DFT results

DFT (r2SCAN) gives the (001) surface of Zr3NbN3 (Cmcm) (11.5 Å film) a surface energy of 1.69 J/m2.
DFT (r2SCAN) gives the (10-11) surface of Y2Hf2Ir3 (R-3m) (11.7 Å film) a work function of 3.26 eV.
MS-B86bl predicts that Cd₂PtPd₃ (P4/mmm) has a density of states within about 0.4 eV of the Fermi level of 0.763 states/eV per atom.
DFT (PBEsol) predicts that Cu4In2SnBi (Pmm2) has a bulk modulus of 88 GPa.